ordered ScTe0.5Se0.5 (R-3m) was studied in HSE06 (remark: doubtful: it includes the strain energy of another functional's geometry), where its relative energy E_rel (reference: P63/mmc structure) equals 67.14 meV per atom.